DFT results

polar o-HfO2 with 6.25% of the cations replaced by Sn, (001) film at 0% biaxial strain, one quasi-random Hf30Sn2O64 cell, single domain, axis 1 the long one and 3 along the polarization as counted from fluorite | r2SCAN+rVV10 (remark: not checked against measurements) | elastic stiffness coefficient c11 (Voigt notation) 380 GPa | elastic stiffness coefficient c22 (Voigt notation) 413 GPa | elastic stiffness coefficient c33 (Voigt notation) 401 GPa | elastic stiffness coefficient c23 (Voigt notation) 130 GPa | elastic stiffness coefficient c13 (Voigt notation) 104 GPa | elastic stiffness coefficient c12 (Voigt notation) 147 GPa
HfO2:(Al,H) in the polar Pca2₁ phase, 6.25% cation-site Al and 3.12% anion-site H, stress-free, one quasi-random Hf30Al2O62H2 cell, single domain, axis 1 the long one and 3 along the polarization as counted from fluorite | r²SCAN (remark: not checked against measurements) | elastic stiffness coefficient c11 (Voigt notation) 351 GPa | elastic stiffness coefficient c22 (Voigt notation) 396 GPa | elastic stiffness coefficient c33 (Voigt notation) 386 GPa | elastic stiffness coefficient c23 (Voigt notation) 129 GPa | elastic stiffness coefficient c13 (Voigt notation) 102 GPa | elastic stiffness coefficient c12 (Voigt notation) 135 GPa